Calculated properties

At the LAK on r2SCAN geometries level, an O atom (bonded to 1 In and 2 Ga; 3.19 Å from the defect) at interstitial H (charge -1; as a hydroxyl; nearest metals Zn at 2.5 Å, In at 2.7 Å, In at 2.7 Å, Ga at 2.9 Å and Ga at 3.6 Å) in a-InGaZnO₄ (low density, 4.75 g/cc) (remark: such values missed their lab check; a learned potential made the glass; it may ionize in a larger cell; metals trap two of the electrons, and in HSE06 such forms are almost never as stable as charge +1) shows a ¹⁷O QCC (C_Q) of 3.88 MHz.